| compound | space group | system | theory | remark | result |
|---|---|---|---|---|---|
| Sr₂MgZnBi₄ | I4̄m2, tetragonal | - | SevenNet-0 (machine-learned potential) | - | elastic stiffness coefficient c44 7.52 GPa; Poisson's ratio (Voigt–Reuss–Hill average) 0.328; aggregate compressional wave velocity VP 2.315 km s⁻¹; polycrystalline transverse sound velocity 1.171 km s⁻¹; elastic Debye temperature θD 123.5 K |
| AcAuAsH | P3m1, trigonal | Ni-for-Au substitution (NiAu), 1/8 substitution | MS0 | doubtful: it includes the strain energy of another functional's geometry | ΔE_sub -0.31 eV |
| MnAl₃ | Fmmm, orthorhombic | - | LDA | - | net magnetization 0.41 Bohr magnetons per atom |
| Cu₂CdSiS₃Se | Cm, monoclinic | As-for-S substitution (AsS) (site 1 of 2), 1/12 substitution | MACE-MPA-0 (machine-learned potential) | - | ΔE_sub 1.31 eV |
| SrAuSi | P6̄m2, hexagonal | Sn-for-Si substitution (SnSi), 1/8 substitution | r²SCAN | - | DOS within ~0.4 eV of EF 0.503 states/eV per atom |
| Cs5CuSb2 | R-3m | (11-20) surface, 15.9 Å film | HSE06 | - | calculated Eg (direct) 0.725 eV |
| PbSeO4 | P21/c | (001) surface, 7.0 Å film | PBEsol | - | E_vac − E_CBM 4.27 eV |
| RbAlS₂ | C2, monoclinic | - | PET-OMat-S+D3(BJ) (machine-learned potential) | - | E_f -1.36 eV per atom |